r2SCAN+rVV10 run on Ni3Nb2P4 (P-62m) finished: density = 6.74 g/cm^3, energy relative to competing phases = 180 meV per atom, cohesive energy = 5.34 eV per atom, total DOS at the Fermi energy = 0.17 per eV per atom
r2SCAN+rVV10 run on TiCuBiO4 (Pca2_1) finished: density = 6.24 g/cm^3, energy relative to competing phases = 103 meV per atom, cohesive energy = 5.26 eV per atom
r2SCAN+rVV10 run on germanium carbide (P2_1/m) finished: density = 4.31 g/cm^3, cohesive energy = 5.78 eV per atom, total DOS at the Fermi energy = 0.005 per eV per atom
r2SCAN+rVV10 run on GaScTe2Se (P2_1/m) finished: density = 5.16 g/cm^3, energy relative to competing phases = 11 meV per atom, cohesive energy = 4.07 eV per atom
DFT (r2SCAN) run on Sc3B (Pnma) finished: density = 3.18 g/cm^3, energy relative to competing phases = 123 meV per atom, cohesive energy = 4.78 eV per atom, total DOS at the Fermi energy = 0.33 per eV per atom
r2SCAN+rVV10 run on CoY2Se2F4 (Cm) finished: density = 5.54 g/cm^3, energy relative to competing phases = 33 meV per atom, cohesive energy = 5.65 eV per atom, total DOS at the Fermi energy = 0.05 per eV per atom
DFT (r2SCAN) run on Al3Ni2Th (P6/mmm) finished: density = 7.28 g/cm^3, energy relative to competing phases = -39 meV per atom, cohesive energy = 5.00 eV per atom, total DOS at the Fermi energy = 0.41 per eV per atom
r2SCAN+rVV10 run on LaCI (C2/m) finished: density = 5.42 g/cm^3, cohesive energy = 5.57 eV per atom, total DOS at the Fermi energy = 0.321 per eV per atom
r2SCAN+rVV10 run on Zn2TeS (I-42d) finished: density = 5.16 g/cm^3, energy relative to competing phases = 37 meV per atom, cohesive energy = 2.95 eV per atom
DFT (r2SCAN) run on MgBaB8 (P4mm) finished: density = 3.84 g/cm^3, energy relative to competing phases = 134 meV per atom, cohesive energy = 5.60 eV per atom, total DOS at the Fermi energy = 0.09 per eV per atom
r2SCAN+U run on InNiBaO4 (R-3) finished: density = 6.74 g/cm^3, energy relative to competing phases = 43 meV per atom
DFT (r2SCAN) run on VMgN2 (R-3m), spin-restricted finished: density = 4.68 g/cm^3, total DOS at the Fermi energy = 0.65 per eV per atom
DFT (r2SCAN) run on lead(II) bromide (Fm-3m) finished: density = 6.09 g/cm^3, energy relative to competing phases = 40 meV per atom, cohesive energy = 2.86 eV per atom; vs experiment: PbBr2 (Pnma): density = 6.66 g/cm³ (298 K), cohesive energy = 166.3 kcal/mol
r2SCAN+U run on InFeNiO4 (P2_1/m) finished: density = 5.90 g/cm^3, energy relative to competing phases = 62 meV per atom
DFT (r2SCAN) run on aluminium niobate (P2/c) finished: density = 5.03 g/cm^3, cohesive energy = 6.55 eV per atom
r2SCAN+rVV10 run on Ge3As4 (P-43m) finished: density = 5.33 g/cm^3, energy relative to competing phases = 47 meV per atom, cohesive energy = 3.50 eV per atom
DFT (r2SCAN) run on MoTa2C2 (Fddd) finished: density = 12.84 g/cm^3, energy relative to competing phases = 90 meV per atom, cohesive energy = 7.83 eV per atom, total DOS at the Fermi energy = 0.40 per eV per atom
DFT (r2SCAN) run on MnTi4 (R-3c) finished: density = 4.89 g/cm^3, energy relative to competing phases = 73 meV per atom, cohesive energy = 4.37 eV per atom, total DOS at the Fermi energy = 1.16 per eV per atom
DFT (r2SCAN) run on Ru2Ba3P4 (Fdd2) finished: density = 5.12 g/cm^3, energy relative to competing phases = 292 meV per atom, cohesive energy = 4.44 eV per atom, total DOS at the Fermi energy = 0.38 per eV per atom
DFT (r2SCAN) run on La2BiS (R-3m) finished: density = 6.96 g/cm^3, cohesive energy = 5.08 eV per atom, total DOS at the Fermi energy = 0.517 per eV per atom
DFT (r2SCAN) run on Ni2ZrYSi2 (P6_3/mmc) finished: density = 5.93 g/cm^3, energy relative to competing phases = 38 meV per atom, cohesive energy = 5.59 eV per atom, total DOS at the Fermi energy = 0.46 per eV per atom
DFT (r2SCAN) run on Sc4B3Bi (P3m1) finished: density = 4.94 g/cm^3, energy relative to competing phases = 344 meV per atom, cohesive energy = 5.03 eV per atom, total DOS at the Fermi energy = 0.37 per eV per atom
optB86b-vdW run on BiGaO3 (Cm) finished: density = 8.25 g/cm^3, energy relative to competing phases = 9 meV per atom
DFT (r2SCAN) run on CoCs2O3 (Cmce) finished: density = 4.77 g/cm^3, energy relative to competing phases = -28 meV per atom, cohesive energy = 3.91 eV per atom
DFT (r2SCAN) run on AgOF (P-1) finished: density = 5.28 g/cm^3, energy relative to competing phases = 48 meV per atom, cohesive energy = 2.91 eV per atom
r2SCAN+rVV10 run on Rh2NiSb3 (P6_3/mmc) finished: density = 8.98 g/cm^3, energy relative to competing phases = 269 meV per atom, cohesive energy = 4.34 eV per atom, total DOS at the Fermi energy = 0.69 per eV per atom
r2SCAN+U run on InNiTlI6 (C2/c) finished: density = 4.81 g/cm^3, energy relative to competing phases = 57 meV per atom
DFT (r2SCAN) run on GaSi (C222_1) finished: density = 4.05 g/cm^3, energy relative to competing phases = 46 meV per atom, cohesive energy = 3.71 eV per atom, total DOS at the Fermi energy = 0.15 per eV per atom
r2SCAN+rVV10 run on PdAs2S4 (C2/c) finished: density = 3.90 g/cm^3, energy relative to competing phases = 39 meV per atom, cohesive energy = 3.49 eV per atom
DFT (r2SCAN) run on SrCa2O3 (P-3m1) finished: density = 4.02 g/cm^3, energy relative to competing phases = 25 meV per atom, cohesive energy = 5.53 eV per atom
DFT (r2SCAN) run on CuV (P2_1/m), spin-restricted finished: density = 7.69 g/cm^3, cohesive energy = 4.27 eV per atom, total DOS at the Fermi energy = 0.943 per eV per atom
r2SCAN+rVV10 run on Bi3Sn2Ag (P-3m1) finished: density = 8.55 g/cm^3, energy relative to competing phases = 60 meV per atom, cohesive energy = 2.90 eV per atom, total DOS at the Fermi energy = 0.18 per eV per atom